When the (110) InHBr surface [C2/m, no. 12] (t$_{film}$ = 12.7 Å) is calculated with sX-LDA (remark: doubtful: the cells may differ in a second way, such as a distortion that only some of them made, so their differences needn't come from the stated change), the electron affinity (EA) is 3.28 eV.
We ran TPSS on the (010) surface of PbSnSSe [P21/m] (6.3 Å film) and found that its electron affinity (EA) is 3.74 eV.